First-principles data

- BaO (space group P6_3mc): PBEsol volume 23.7 Å³/atom
- NiPd2Sn (space group P4/mmm): PET-OMAD-S (machine-learned potential) volume 14.7 Å³/atom